α-cristobalite SiO2(101) with 4.9 single silanols per nm², gain peak (mostly the C-H stretch of CH2 bonded to C and N) in the infrared difference spectrum (after less before, reacting groups only, field normal to the surface, 20 cm-1 line width) of the step O-H* + SiMe3(NC4H8) → O-SiMe2(NC4H8)* + CH4, 1.6 nm² cell / r2SCAN+rVV10 (remark: not checked against measurements; the product may have lower forms) / IR intensity gain per cell, expressed as a single line of equal peak height 31 km/mol